amorphous SiO2 with 4.1 OH groups/nm², C atom (in a molecule with no bond to the surface; bonded to 3 H and N; one of 6 alike) of intact adsorbed HfCp(NMe2)3, surface concentration Γ = 0.69 nm⁻²; PBEsol ΔSCF on r2SCAN+rVV10 geometries (remark: not checked against measurements; one small patch, and a learned potential made the glass; the surface is metastable, as it has a lower form; at best metastable, as a reacted form is lower); ΔBE(C 1s) vs. C bonded to 3 H and 1 N in HfCp(NMe2)3(g) 0.11 eV